Calculated properties

With LDA, we obtain for rhombohedral Sb3As in #166 (-1.5% equibiaxial strain in (0001)) (remark: without LO-TO splitting) a highest optical phonon frequency at Γ of 170 cm-1.
With r²SCAN, we obtain for hexagonal ThZn2 in #191 a DOS near E_F (about ±0.2 eV) of 1.054 states/eV per atom.